Calculated properties

Crystal & Space group & Case & Functional & Median heat-carrier speed in the least thermally conductive direction [km s⁻¹] & Median lifetime of phonons carrying heat along the worst-conducting direction [ps] \\
\hline
InSbSe4 & P2/m & evaluated at temperature T = 300 K & r2SCAN+rVV10 & 1.1 & 43 \\